B4Ca2NiRh4 [#69]; DFT-r2SCAN; per-atom electron population of the occupied Ni(3d) states: 8.8; centroid of the occupied Ni 3d PDOS (E_F = 0): -2.53 eV; per-atom electron population of the occupied Rh(4d) states: 8.3; centroid of the occupied Rh 4d PDOS (E_F = 0): -3.43 eV; per-atom electron population of the occupied B(2p) states: 2.5; centroid of the occupied B 2p PDOS (E_F = 0): -3.94 eV
Ba2C2Ni [#164]; DFT-r2SCAN; per-atom electron population of the occupied Ba(5p) states: 6.0; centroid of the occupied Ba 5p PDOS (E_F = 0): -14.27 eV; per-atom electron population of the occupied Ni(3d) states: 8.9; centroid of the occupied Ni 3d PDOS (E_F = 0): -2.03 eV; per-atom electron population of the occupied C(2p) states: 3.6; centroid of the occupied C 2p PDOS (E_F = 0): -4.92 eV
C12H10O16Tb2 [#2]; r2SCAN+rVV10; per-atom electron population of the occupied Tb(5d) states: 1.2; barycentre of the filled part of the Tb 5d band referenced to the valence band edge E_v: -4.16 eV; per-atom electron population of the occupied H(1s) states: 0.4; barycentre of the filled part of the H 1s band referenced to the valence band edge E_v: -6.52 eV; per-atom electron population of the occupied C(2p) states: 2.3; barycentre of the filled part of the C 2p band referenced to the valence band edge E_v: -5.23 eV
C4H4ClN3 [#64]; r2SCAN+rVV10; per-atom electron population of the occupied C(2p) states: 2.3; barycentre of the filled part of the C 2p band referenced to the valence band edge E_v: -5.88 eV; per-atom electron population of the occupied H(1s) states: 0.6; barycentre of the filled part of the H 1s band referenced to the valence band edge E_v: -6.86 eV; per-atom electron population of the occupied N(2p) states: 3.7; barycentre of the filled part of the N 2p band referenced to the valence band edge E_v: -4.52 eV
CsF6FePd [#149]; r2SCAN+U; per-atom electron population of the occupied Cs(5p) states: 6.0; barycentre of the filled part of the Cs 5p band referenced to the valence band edge E_v: -5.78 eV; per-atom electron population of the occupied Fe(3d) states: 5.5; barycentre of the filled part of the Fe 3d band referenced to the valence band edge E_v: -6.21 eV; per-atom electron population of the occupied Pd(4d) states: 8.3; barycentre of the filled part of the Pd 4d band referenced to the valence band edge E_v: -1.42 eV
B2CLa2Ru2 [#12]; DFT-r2SCAN; per-atom electron population of the occupied B(2p) states: 2.3; centroid of the occupied B 2p PDOS (E_F = 0): -2.78 eV; per-atom electron population of the occupied C(2p) states: 3.0; centroid of the occupied C 2p PDOS (E_F = 0): -4.01 eV
Au2NiPt8 [#12]; DFT-r2SCAN; per-atom electron population of the occupied Ni(3d) states: 8.6; centroid of the occupied Ni 3d PDOS (E_F = 0): -2.52 eV; per-atom electron population of the occupied Pt(5d) states: 9.0; centroid of the occupied Pt 5d PDOS (E_F = 0): -3.24 eV; per-atom electron population of the occupied Au(5d) states: 9.7; centroid of the occupied Au 5d PDOS (E_F = 0): -4.42 eV
C11H12N2S [#2]; r2SCAN+rVV10; per-atom electron population of the occupied C(2p) states: 2.8; barycentre of the filled part of the C 2p band referenced to the valence band edge E_v: -4.95 eV; per-atom electron population of the occupied H(1s) states: 0.7; barycentre of the filled part of the H 1s band referenced to the valence band edge E_v: -5.43 eV; per-atom electron population of the occupied N(2p) states: 3.5; barycentre of the filled part of the N 2p band referenced to the valence band edge E_v: -4.55 eV
PbAuO2 [P-1]; DFT-r2SCAN; per-atom electron population of the occupied Pb(6s) states: 1.8; barycentre of the filled part of the Pb 6s band referenced to the valence band edge E_v: -6.50 eV; per-atom electron population of the occupied Pb(6p) states: 1.1; barycentre of the filled part of the Pb 6p band referenced to the valence band edge E_v: -3.52 eV; per-atom electron population of the occupied Au(5d) states: 9.1; barycentre of the filled part of the Au 5d band referenced to the valence band edge E_v: -3.62 eV
AsIrMg [#189]; DFT-r2SCAN; per-atom electron population of the occupied Ir(5d) states: 8.2; centroid of the occupied Ir 5d PDOS (E_F = 0): -3.27 eV; per-atom electron population of the occupied As(4s) states: 1.7; centroid of the occupied As 4s PDOS (E_F = 0): -12.63 eV; per-atom electron population of the occupied As(4p) states: 4.1; centroid of the occupied As 4p PDOS (E_F = 0): -4.88 eV
Br4InK2Rb [#10]; r2SCAN+rVV10; per-atom electron population of the occupied Rb(4p) states: 6.0; barycentre of the filled part of the Rb 4p band referenced to the valence band edge E_v: -9.93 eV; per-atom electron population of the occupied K(3p) states: 6.0; barycentre of the filled part of the K 3p band referenced to the valence band edge E_v: -12.68 eV; per-atom electron population of the occupied In(5s) states: 1.9; barycentre of the filled part of the In 5s band referenced to the valence band edge E_v: -2.18 eV
AgPt3Zn6 [#11]; DFT-r2SCAN; per-atom electron population of the occupied Pt(5d) states: 9.4; centroid of the occupied Pt 5d PDOS (E_F = 0): -3.51 eV; per-atom electron population of the occupied Ag(4d) states: 9.8; centroid of the occupied Ag 4d PDOS (E_F = 0): -5.48 eV; per-atom electron population of the occupied Zn(3d) states: 10; centroid of the occupied Zn 3d PDOS (E_F = 0): -7.71 eV